Simulation summary

A Ga atom (bonded to 5 O at 1.85 to 2.23 Å) in InGaZnO₄ in a low-density amorphous state at 5.53 g/cm³ (quenched structure 8, no defects) was studied in HSE06 on r2SCAN geometries (remark: such values missed their lab check; a learned potential made the glass), where its ⁷¹Ga quadrupole coupling constant (C_Q) equals -15.4 MHz.